With GGA-PBEsol, we obtain for cubic TiV2 in Fd-3m, No. 227 (+1.5% axial strain in the [111] direction) an electronic DOS in a window of about ±0.2 eV centered on the Fermi energy of 2.547 states/eV per atom, a total energy per atom referenced to zero strain of -0.198 meV per atom and a σ_uniaxial (tensile > 0) of -0.102 GPa.
Calculations on trigonal ordered NbSe1.5Te0.5 in P3m1, No. 156 ((0001) plane strained biaxially by -1%) with PBE+D3(BJ) yield an electronic DOS in a window of about ±0.2 eV centered on the Fermi energy of 0.861 states/eV per atom, a total energy per atom referenced to zero strain of 2.634 meV per atom and an average of the two in-plane principal stresses (tension taken as positive) of -1.858 GPa.